First-principles data

Formula, Space group, Case, Theory, Enthalpy per atom at 15% tensile strain relative to zero strain [meV per atom]
TaAl3, I4/mmm, "D0_22, constant P = 8 GPa, tension ∥ [001], other stress components relaxed, stress and strain relative to the hydrostatically compressed cell", r2SCAN, 271.1